- HfZrO4 (Pc), Al on Hf's site next to Y on Zr's site, polar orthorhombic phase, Hf and Zr in alternate (001) planes, charge -1, spin 1/2, about C1 symmetry, nucleus: Zr with 7 O at 2.00 to 2.31 Å, 3.2 Å from the atom with the most spin: PBEsol on HSE06 geometries (remark: this charge is never the stable one; the isotropic part is numerically unsure by about 3 MHz; the isotropic part lacks core polarization) a_iso(⁹¹Zr) 1.54 MHz
- monoclinic zirconium oxide (#14), C on the O site adjacent to Al on the Zr site, charge +2, spin 1/2, on the O site with 3 Zr at a mean 2.09 Å, about C1 symmetry, nucleus: Zr with 6 O at 2.02 to 2.29 Å and 1 C at 2.63 Å, 2.63 Å from the atom with the most spin: DD-PBE0 on HSE06 geometries (remark: the isotropic part is numerically unsure by about 3 MHz; the isotropic part lacks core polarization) a_iso(⁹¹Zr) 9.65 MHz
- zircon (ZrSiO₄), silicon–oxygen divacancy, charge -3, spin 1/2, about Cs symmetry, nucleus: Zr with 7 O at 2.00 to 2.36 Å, 3.71 Å from the atom with the most spin: PBEsol on HSE06 geometries (remark: hardly checked against measurements for such a metal; much of the isotropic part may be the PAW potential's error; the isotropic part is numerically unsure by about 3 MHz; the orbital term is left out, and may be large; the isotropic part lacks core polarization) a_iso(⁹¹Zr) -31.2 MHz
- wurtzite aluminium nitride (#186), Al vacancy adjacent to Zr on the Al site, charge -1, spin 1/2, about C1 symmetry, nucleus: Zr with 5 N at 1.93 to 2.52 Å, part of the defect, 4.27 Å from the atom with the most spin: DD-PBE0 on HSE06 geometries (remark: the isotropic part is numerically unsure by about 3 MHz; the isotropic part lacks core polarization) a_iso(⁹¹Zr) 0.16 MHz
- cubic Y2O3 (Ia-3), Zr on Y's site next to Zr on Y's site, charge -1, spin 1/2, on the Y site with 6 O at a mean 2.28 Å and the Y site with 6 O at a mean 2.28 Å, about C1 symmetry, nucleus: Zr with 6 O at 2.16 to 2.26 Å, part of the defect and with the most spin: hybrid DFT (HSE06) (remark: hardly checked against measurements for such a metal; much of the isotropic part may be the PAW potential's error; the isotropic part is numerically unsure by about 3 MHz; the orbital term is left out, and may be large; the isotropic part lacks core polarization) a_iso(⁹¹Zr) -69.1 MHz
- alpha-aluminium oxide, Zr on the Al site adjacent to Mg on the Al site, charge +1, spin 1/2, about C1 symmetry, nucleus: Zr with 6 O at 1.98 to 2.18 Å, part of the defect, 4.33 Å from the atom with the most spin: r²SCAN on HSE06 geometries (remark: the isotropic part is numerically unsure by about 3 MHz; the isotropic part lacks core polarization; in a test radical the isotropic part was over 25% off the all-electron value) a_iso(⁹¹Zr) -0.74 MHz
- HfO2 (Pca21), Y on Hf's site next to Zr on Hf's site, charge 0, spin 1/2, about C1 symmetry, nucleus: Zr with 7 O at 2.04 to 2.25 Å, part of the defect, 4.38 Å from the atom with the most spin: DD-PBE0 on HSE06 geometries (remark: the isotropic part is numerically unsure by about 3 MHz; the electron may be partly the host's own; the isotropic part lacks core polarization) a_iso(⁹¹Zr) -0.20 MHz
- alpha-quartz SiO2 (P3221), Zr on Si's site next to Zr on Si's site, charge -1, spin 1/2, about C1 symmetry, nucleus: Zr with 4 O at 1.97 to 1.99 Å, part of the defect and with the most spin: DD-PBE0 on HSE06 geometries (remark: hardly checked against measurements for such a metal; a lower, rearranged state exists; much of the isotropic part may be the PAW potential's error; the isotropic part is numerically unsure by about 3 MHz; the orbital term is left out, and may be large; the isotropic part lacks core polarization) a_iso(⁹¹Zr) -184 MHz